Crystal; Symmetry; Method; Result
LaSiO3F; P-62c; r²SCAN; "average vibrational frequency of the lanthanum atoms 136 cm⁻¹; average vibrational frequency of the silicon atoms 589 cm⁻¹; average vibrational frequency of the oxygen atoms 485 cm⁻¹; average vibrational frequency of the fluorine atoms 271 cm⁻¹"
NiPt(CN)6; Fm-3m; r²SCAN; "average vibrational frequency of the nickel atoms 215 cm⁻¹; average vibrational frequency of the platinum atoms 176 cm⁻¹; average vibrational frequency of the carbon atoms 750 cm⁻¹; average vibrational frequency of the nitrogen atoms 588 cm⁻¹"
pyrite-type MgTe2; Pa-3; r2SCAN+rVV10; "average vibrational frequency of the magnesium atoms 200 cm⁻¹; average vibrational frequency of the tellurium atoms 102 cm⁻¹"
InAlN2; Pmc21; r²SCAN; "average vibrational frequency of the indium atoms 166 cm⁻¹; average vibrational frequency of the aluminum atoms 416 cm⁻¹; average vibrational frequency of the nitrogen atoms 564 cm⁻¹"
CdPdF6; R-3; r²SCAN; "average vibrational frequency of the cadmium atoms 127 cm⁻¹; average vibrational frequency of the palladium atoms 279 cm⁻¹; average vibrational frequency of the fluorine atoms 315 cm⁻¹"
CuNi9O10; P-1; r2SCAN+U; "average vibrational frequency of the copper atoms 204 cm⁻¹; average vibrational frequency of the nickel atoms 230 cm⁻¹; average vibrational frequency of the oxygen atoms 409 cm⁻¹"
K3Ta3Si2O13; P-62m; r²SCAN; "average vibrational frequency of the potassium atoms 127 cm⁻¹; average vibrational frequency of the tantalum atoms 181 cm⁻¹; average vibrational frequency of the silicon atoms 611 cm⁻¹; average vibrational frequency of the oxygen atoms 458 cm⁻¹"
ScIn(AsO4)2; I-4m2; r²SCAN; "average vibrational frequency of the scandium atoms 264 cm⁻¹; average vibrational frequency of the indium atoms 164 cm⁻¹; average vibrational frequency of the arsenic atoms 337 cm⁻¹; average vibrational frequency of the oxygen atoms 465 cm⁻¹"